Calculated properties

At the transition-state theory on r2SCAN+rVV10 level, one Ar atom on free-standing graphene with a divacancy rebuilt as three pentagons and three heptagons (remark: not checked against measurements; bonds of the sheet break open; the path crosses beside the opening; rough, by a factor of ten or more; no tunnelling) shows a per-pore rate of crossing the membrane barrier as log₁₀(r/s⁻¹), from the free gas at 25 °C and 1 bar of -345.4, a log10(A/s⁻¹) for barrier crossing through the sheet, per pore, from the gas at 1 bar and 25 °C of 4.7, a per-pore rate of crossing the membrane barrier as log₁₀(r/s⁻¹), from the free gas at 400 °C and 1 bar of -150.0 and a log10(A/s⁻¹) for barrier crossing through the sheet, per pore, from the gas at 1 bar and 400 °C of 5.1.